formula	symmetry	theory	absolute local spin moment on Zr including SOC [μ_B]	net spin magnetisation including spin-orbit coupling [μB per formula unit]
HfZrAuC	R3m	DFT-r2SCAN	0.16	0.75